DFT results

| crystal | case | theory | remark | log10 of the rate constant for desorption in s⁻¹ at 200 °C | log10 of the rate constant for desorption in s⁻¹ at 300 °C | log10 of the rate constant for desorption in s⁻¹ at 400 °C |
|---|---|---|---|---|---|---|
| adsorbed Al(Me-amd)I2 on the aluminum-terminated (10-11) face of Ni2Al3 | Me-amd: N,N'-dimethylacetamidinate | detailed balance with unit sticking on rev-vdW-DF2 | this method missed its lab check on binding energies; an adsorbate has partly split; some starts fell apart, so it may be short-lived | -7.9 | -2.8 | 0.7 |
| CH3N(CH3)CH2CH2NCH2 adsorbed on Co/Si-terminated CoSi2(110) | - | detailed balance with unit sticking on r2SCAN+rVV10//rev-vdW-DF2 | the same calculation in rev-vdW-DF2 missed its lab check on binding energies | -10.2 | -4.9 | -1.2 |